Calculated properties

Experiment gives undoped PdS (P42/m) a band gap of 1.6 eV.
Task: estimate the hybrid DFT (HSE06) result for the Se<sub>S</sub> defect in PdS [P4<sub>2</sub>/mmc] (6.25% Se substitution).
Answer: calculated widest gap near the Fermi level 0.995 eV and calculated gap between filled and empty levels 0.995 eV

Q: What does DFT (r2SCAN) give for a CsCl-type ZrCo(110) slab (film 13.3 angstroms in thickness) (remark: not the ground state)?
A: The work function is 3.90 eV.